Simulation summary

| formula | space group | method | formation energy [eV per atom] |
|---|---|---|---|
| CdGa2Se4 | P-42m, #111 | AM05 | -0.59 |